Calculated properties

Crystal  Symmetry  Theory  Direction-averaged hole mass m_h (harmonic mean) [m_e]
ScAl3O6  Cm  GGA-PBEsol  2.323